Computed values

| Crystal | Symmetry | Case | Functional | Remark | Result | observed |
|---|---|---|---|---|---|---|
| PdIn2 | I4/mcm | +1.6% biaxial strain in the (100) plane | MACE-MPA-0 (machine-learned potential) | - | strain-induced change in total energy 2.944 meV/atom; mean in-plane stress σ∥ (positive = tensile) 1.382 GPa | - |
| Cs1 H1 O1 | Cmc2₁ | using the RbHO cell parameters | r2SCAN+rVV10 | - | calculated band gap Eg 4.07 eV | - |
| Al4 As1 In3 P6 | R3m | - | PET-OMat-S (machine-learned potential) | - | lowest Γ-point phonon frequency excluding acoustic modes (imaginary reported as negative) 35.68 cm⁻¹ | - |
| Ag1 Se4 Sr2 Y1 | P2/m | at p = 2 GPa | GW (G₀W₀@HSE06) | - | calculated lowest direct band-gap energy E_dir 2.579 eV | - |
| Cd1 Hg3 S1 Se2 Te1 | Amm2 | - | DFT-LDA | doubtful: it includes the strain energy of another functional's geometry | enthalpy of formation -0.23 eV per atom | - |
| C1 Ti6 | P3̄1m | - | r2SCAN meta-GGA | - | average volume per atom 15.8 Å3/atom | - |
| Si8 Ti1 W3 | Pmmm | - | DFT (PBEsol) | - | DOS within ~0.4 eV of EF 0.243 states/eV per atom; arithmetic mean of the Voigt and Reuss shear moduli 172.7 GPa; VRH Young's modulus 406.2 GPa; Poisson's ratio (Hill) 0.176; polycrystalline longitudinal sound velocity 7.198 km s⁻¹; polycrystalline shear wave velocity 4.515 km s⁻¹ | - |
| ordered Ga₀.₅Al₀.₅Sb | Pmm2 | - | PET-OMat-S (machine-learned potential) | - | bulk modulus K 48 GPa | - |
| K1 Li2 Rb1 Te4 Zr1 | P2 | - | DD-RSH-CAM | - | calculated band gap Eg 3.02 eV | - |
| TiAl3-type TaPt₃ | - | - | HISS | - | DOS within ~0.2 eV of EF 0.251 states/eV per atom; mean Fermi velocity ⟨vF⟩ 7.782 10⁵ m/s | - |
| Cr1 Rh2 Sn1 | I4/mmm | uniaxial strain ∥ [110]: +2%, transverse dimensions constant | HSE03 | - | calculated band gap Eg 0.00 eV | - |
| Mg1 S1 Se1 Zn1 | R3m | - | HSE06 hybrid DFT | - | calculated lowest direct band-gap energy E_dir 3.046 eV | - |
| Cu1 Ti1 Zr1 | P4/mmm | - | r2SCAN meta-GGA | - | cell parameter a 3.092 Å; c-axis length 10.82 Å; density 6.507 g/cm3; average nearest-neighbor distance 2.771 Å | - |
| S2 Si1 | P3₂21 | at p = 3 GPa | PET-OMAD-S (machine-learned potential) | - | lowest Γ-point phonon frequency excluding acoustic modes (imaginary reported as negative) 75.00 cm⁻¹ | - |
| Ir1 Ni3 Ru5 | P31m | - | DFT (PBEsol) | - | average volume per atom 12.6 Å3/atom | - |
| Heusler MnCo2Si | Fm-3m | +1% biaxial strain in the (001) plane | PBEsol+SOC | - | calculated band gap Eg 0.00 eV | unstrained MnCo2Si (full-Heusler, Fm-3m): band gap 0 eV (metallic, no gap) |
| Pb1 S1 Se1 Sr1 | R3m | - | r2SCAN meta-GGA | - | enthalpy of formation -1.53 eV per atom | - |
| F6 Ga1 Rb1 Sn1 | P1 | - | DFT (PBEsol) | - | lowest Γ-point phonon frequency excluding acoustic modes (imaginary reported as negative) 51.32 cm⁻¹; average high-frequency dielectric constant 2.535; orientationally averaged refractive index in the long-wavelength limit 1.592 | - |
| C2 Ca1 Ni1 | Amm2 | - | DFT (PBEsol) | without LO-TO splitting | highest optical phonon frequency at Γ 1510 cm⁻¹ | - |
| Cl2 F2 K2 Pb1 | I4/mmm | - | SevenNet-l3i5 (machine-learned potential) | - | arithmetic mean of the Voigt and Reuss shear moduli 10.76 GPa; VRH Young's modulus 28.00 GPa; c11 60.79 GPa; c12 11.36 GPa; c13 9.56 GPa; c33 35.13 GPa | - |
| P1 Sb1 Si1 Zn1 | Cc | (001) biaxial strain, ε = -0.75% | CHGNet 0.3.0 (machine-learned potential) | - | average volume per atom 23.5 Å3/atom | - |
| ordered Sn₀.₅Si₀.₅O₂ | I4̄ | uniaxial strain ∥ [100]: -3.6%, transverse dimensions constant | PET-OMat-S (machine-learned potential) | - | strain-induced change in total energy 3.658 meV/atom; uniaxial stress σ (positive in tension) -1.734 GPa | - |
| Hg4AsP7 | P1 | - | PET-OMat-S (machine-learned potential) | - | arithmetic mean of the Voigt and Reuss shear moduli 25.06 GPa; VRH Young's modulus 64.54 GPa; maximum zone-centre phonon frequency ω_max of the modelled cell 438.2 cm⁻¹; HgP₂–HgAs₂ mixing energy (Pna21 endmembers as reference) 7.888 meV/atom; Poisson's ratio (Hill) 0.287; polycrystalline longitudinal sound velocity 3.682 km s⁻¹ | - |
| B2NP | P-4m2 | - | DFT-LDA | - | c13 125.1 GPa; c33 528.1 GPa; c44 258.7 GPa; Poisson's ratio (Hill) 0.149; empirically predicted hardness HV 33.73 GPa; polycrystalline longitudinal sound velocity 12.85 km s⁻¹ | - |